First-principles data

compound & space group & method & remark & mixing energy relative to YbNi$_{2}$Si$_{2}$ and YbCo$_{2}$Si$_{2}$ in the I4/mmm structure [meV atom⁻¹] \\
\hline
Yb2Co3NiSi4 & C222 & TM & doubtful: it includes the strain energy of another functional's geometry & 5.118 \\